DFT results

r2SCAN ΔSCF on r2SCAN+rVV10 geometries predicts that a Cl atom (bonded to Si) of intact adsorbed SiH2Cl2 on O(2×2)/Ru(0001) surface with hcp-site O at 1/4 ML coverage (adsorbed at a surface density of 0.99 × 10¹⁴ per cm²) (remark: not checked against measurements; at best metastable, as a reacted form is lower) has an initial-state part of the Cl 2p3/2 shift (relative to Cl bonded to Si in gaseous SiH2Cl2, after adding the adsorbate-free surface's work function) of 0.60 eV.
r2SCAN ΔSCF on r2SCAN+rVV10 geometries gives a Cl atom (in Cl3MoO; bonded to Mo) of reacted MoOCl4 (split into Cl3MoO (on Ir) and Cl (on Ir)) on bare Ir(111) (coverage 0.98 per nm²) (remark: not checked against measurements; other products may be lower) an initial-state part of the Cl 2p3/2 shift (relative to Cl bonded to Mo in gaseous MoOCl4, after adding the adsorbate-free surface's work function) of -0.29 eV.